Li(CF4)3(PF6) [P-1] by r2SCAN+rVV10 → shear modulus G 5 GPa, Young's modulus E 12 GPa
Be2Al6O11 [P-1] by r²SCAN → shear modulus G 148 GPa, Young's modulus E 366 GPa
CuMnSbO₄ [Imma] by r2SCAN+U → shear modulus G 47 GPa, Young's modulus E 124 GPa
VRe [Pm3̄m] by r²SCAN → shear modulus G 153 GPa, Young's modulus E 394 GPa
ZnGa2Te4 [Pc] by r2SCAN+rVV10 → shear modulus G 22 GPa, Young's modulus E 55 GPa
Cr3MnB8 [R-3m], no spin by r²SCAN → shear modulus G 246 GPa, Young's modulus E 579 GPa
AuIn2Sn [P-3m1] by PBEsol → shear modulus G 16 GPa, Young's modulus E 45 GPa
Nb2VN3 [P-6m2] by r²SCAN → shear modulus G 205 GPa, Young's modulus E 503 GPa
ZrO₂ [C2/m] by r²SCAN → shear modulus G 32 GPa, Young's modulus E 84 GPa [experiment: ZrO2 (phase not stated): shear modulus = 95 GPa (ceramic, 298 K, dense, CaO-stabilised), Young's modulus = 210 GPa (ceramic)]
Ni3B2 [P4/mbm] by r²SCAN → shear modulus G 96.5 GPa, Young's modulus E 260 GPa
Fe₂ZnGa [P4/mmm] by r²SCAN → shear modulus G 43 GPa, Young's modulus E 118 GPa
Sr₂Be₂Si₁₅ [R3] by r²SCAN → shear modulus G 57.1 GPa, Young's modulus E 137 GPa
MnFeB₄ [Cmmm] by r²SCAN → shear modulus G 133 GPa, Young's modulus E 329 GPa
Rh₄Ga₂P [P4/mmm] by r²SCAN → shear modulus G 67 GPa, Young's modulus E 182 GPa
AgCrF₇ [C2/m] by r2SCAN+U+rVV10 → shear modulus G 6 GPa, Young's modulus E 17 GPa
MgSn₁₈S₄₁ [P1] by r2SCAN+rVV10 → shear modulus G 13 GPa, Young's modulus E 32 GPa
MgZn2O3 [Immm] by r²SCAN → shear modulus G 90 GPa, Young's modulus E 231 GPa
LaGa₂Al₂ [I4/mmm] by r²SCAN → shear modulus G 37 GPa, Young's modulus E 96 GPa
Zn₃RuO₄ [I4/mmm] by r²SCAN → shear modulus G 62 GPa, Young's modulus E 168 GPa
Y₉Sb₇O₂₄ [Cmm2] by r²SCAN → shear modulus G 48 GPa, Young's modulus E 123 GPa
MnRuSi [P-62m] by r²SCAN → shear modulus G 100 GPa, Young's modulus E 254 GPa
TiTa₂Mn [F4̄3m] by r²SCAN → shear modulus G 64 GPa, Young's modulus E 166 GPa
TiMoCo₂Ge₂ [P4̄2c] by r2SCAN+rVV10 → shear modulus G 106 GPa, Young's modulus E 269 GPa
Cs₃(AsF₆)F [P4/mbm] by r2SCAN+rVV10 → shear modulus G 11 GPa, Young's modulus E 30 GPa